## YZrRe₃Ir(101̄0) surface (space group P6₃mc, No. 186)
r²SCAN results
γ_surf: 2.62 J/m^2

## Ag₁₅CuCd₈Ge₈Se₃₂(201) surface (space group P4̄, No. 81)
r²SCAN results
γ_surf: 0.38 J/m^2

## LiGdHg₁₆Be₂Se₂₀(110) surface (space group P4̄, No. 81)
r2SCAN+rVV10 results
γ_surf: 0.39 J/m^2

## GdMgAlSiN₄(101) surface (space group I4̄, No. 82)
r²SCAN results
remark: may be polar
γ_surf: 2.13 J/m^2

## BaRhPdInPb(103) surface (space group P4/nmm, No. 129)
r²SCAN results
γ_surf: 0.82 J/m^2

## MgAu₂Ga(202̄1) surface (space group P6₃/mmc, No. 194)
r²SCAN results
γ_surf: 1.04 J/m^2

## SrCuAl3 (space group I4mm), (100) surface
r²SCAN results
γ_surf: 1.09 J/m^2

## Hg7Zn8MnSe8S8 (space group R3m), (11-23) surface
r2SCAN+rVV10 results
remark: may be polar
γ_surf: 0.62 J/m^2